Computed values

| compound | space group | case | functional | remark | result |
|---|---|---|---|---|---|
| SiC | F-43m | in shear on (001) along [110], other stresses relaxed | DFT (PBEsol) | the same calculation in r2SCAN missed its lab check | ideal shear strength (first peak of the true stress) 49.4 GPa |
| AlN (aluminum nitride) | - | beryllium-lithium pair (BeAl–LiAl), charge-state-specific ground-state geometry | r2SCAN meta-GGA | the spin is unsure; not checked against measurements | transition level above valence band (0/-1) 0.53 eV; pressure coefficient of the transition level's height above the valence band (0/-1) -2 meV/GPa; pressure coefficient of the transition level's depth below the conduction band (0/-1) 44 meV/GPa |
| amorphous In-Ga-Zn oxide (In:Ga:Zn = 1:1:2) | - | In atom (bonded to 5 O at 2.06 to 2.30 Å), defect-free, quenched sample 7 | r2SCAN with semicore states | such values missed their lab check, which had only other elements; a learned potential made the glass | quadrupole coupling C_Q of ¹¹⁵In 362 MHz |
| amorphous HfO2 with an unpassivated surface | - | etch step CH3F(g) → CH3 (on 1 O) + F (on 1 Hf), with the surface's O-Hf formed, and Hf-O parted (CH3F breaking its C-F bond), simulation cell with a 1.19 nm² cross-section parallel to the surface | r2SCAN+rVV10 | one patch of a glass that a learned potential made | F-C distance at the transition state (a bond that the reaction breaks) 1.96 Å; lower bound on the transition state's imaginary frequency 467 cm-1 |